DFT results

monoclinic PtCuZn₄ in C2/m by DFT (LDA) => volume 12.7 Å³/atom
CaSr2Sb2 in P-3m1 by DFT-HSE06 => volume 36.9 Å³/atom
orthorhombic MgSe₂ in Pnnm by DFT-r2SCAN => volume 23.1 Å³/atom
monoclinic InAlGa₂PSb₃ in Cm by DFT-PBEsol => volume 27.7 Å³/atom